Computed values

compound  space group  functional  remark  enthalpy of formation [eV atom⁻¹]
TcRb$_3$O$_4$  I$\bar{4}$2m, #121  MACE-MPA-0 (machine-learned potential)  -  -1.6
IrIBr$_2$  C2, #5  rev-vdW-DF2  -  -0.5
Zn$_2$CaBaGe$_2$  P$\bar{3}$m1, #164  SOGGA  doubtful: it includes the strain energy of another functional's geometry  -0.5
Y$_8$C$_3$NSe$_4$  R$\bar{3}$m, #166  HSE  -  -1.5